DD-PBE0 predicts that H interstitial in an amorphous Sn-Zn mixed oxide (Sn:Zn = 1:2 by moles of metal) (simulation cell of 154 atoms, sample ID 1, Fermi level at the conduction band bottom, energies vs. ½H2) (remark: a learned potential made the glass; not checked against measurements; includes a lasting rearrangement of the glass) has a lowest formation energy over all sites for a hydroxyl next to two trapped electrons at charge -1 of -0.67 eV.
HSE06 on r2SCAN geometries predicts that an O atom (bonded to 4 In; 2.88 Å from the defect) at an O vacancy (charge 0; the missing O was bonded to 4 In; nearest metals In at 1.7 Å, In at 2.2 Å, In at 2.3 Å, In at 2.6 Å and In at 3.8 Å) in amorphous-phase In2O3 (remark: such values missed their lab check; a learned potential made the glass; it may ionize in a larger cell; includes a lasting rearrangement of the glass) has a ¹⁷O QCC (C_Q) of 2.16 MHz.
RPBE on rescaled r2SCAN geometries predicts that an I interstitial defect in orthorhombic IrSi (Pnma) (other low-energy position, I in place of a host Si pushed off-site, I neighbors Ir ×6 and Si ×2, I offset 0.12 Å from the nearest regular Si lattice site) (remark: not checked against measurements; the lowest interstitial has a host atom off its site, which may take a high barrier to reach; the small cell strains the interstitial, raising its energy) has a ΔE without ZPE vs. the lowest-energy r2SCAN site (I next to 6 Ir and 3 Si, host Si off-lattice) of 0.01 eV.
r2SCAN gives vacancy-mediated migration of Be in hexagonal V2AlC (P63/mmc) (substituting for Al, as a complex with a vacant Al site) (remark: not checked against measurements) a vacancy–solute binding energy, positive for attraction of -0.07 eV.